First-principles data

Q: What does SCAN give for Mg2PI in No. 156?
A: The E_f is -0.97 eV per atom.

Q: What does PET-OMAD-S (machine-learned potential) give for ZrTa in No. 164?
A: The E_f is 0.20 eV per atom.

Task: estimate the MACE-MPA-0 (machine-learned potential) result for ReAsBr in P-6m2 (remark: doubtful: it includes the strain energy of another functional's geometry).
Answer: E_f 0.31 eV per atom

Q: What does r2SCAN+rVV10 give for B2NAs in No. 187?
A: The E_f is 0.62 eV per atom.